First-principles data

rev-vdW-DF2 gives HfSn2H8 in C2/m a mean distance from the H site to its first shell of neighbours of 1.998 Å.